DFT results

When the point defect Cl_i in palladium silicide in P-62m (p(HCl) = p(H2) = 1 bar, assuming no compound formation) is calculated with r2SCAN (remark: not checked against measurements), the log₁₀ solubility of Cl (Cl/host atomic ratio) at 100 °C is -47.4, the log₁₀ solubility of Cl (Cl/host atomic ratio) at 400 °C is -28.6 and the log₁₀ solubility of Cl (Cl/host atomic ratio) at 800 °C is -19.8.